Calculations on CuAu-ordered Ga2SbAs in No. 115 with HSE06+D3 yield a cell volume per atom of 24.8 Å³/atom.

With r2SCANh, we obtain for Ca32HfTi7N32 in P1 a cell volume per atom of 15.8 Å³/atom.

Calculations on Rb2(SH)Br in No. 11 with r2SCAN+rVV10 yield a cell volume per atom of 31.4 Å³/atom.

Calculations on CaCuSi2 in No. 63 with r²SCAN yield a cell volume per atom of 17.5 Å³/atom.